We ran PBEsol on Ga3B3N5As (Cm) (+1.6% uniaxial strain along [100]) (remark: doubtful) and found that its harmonic mean of the directional hole effective masses is 0.391 m_0.
When BrI₅Sn₃ (P3m1) is calculated with rVV10, the harmonic mean of the directional hole effective masses is 0.795 m_0, the G_Hill is 7.27 GPa, the E_Hill is 19.12 GPa, the C11 is 28.40 GPa and the C12 is 12.66 GPa.
We ran BLYP on B₂In₃N₆Sc (Cm) and found that its harmonic mean of the directional hole effective masses is 0.370 m_0.
We ran LDA on F₄NaY (R3̄m) (remark: doubtful) and found that its harmonic mean of the directional hole effective masses is 2.093 m_0.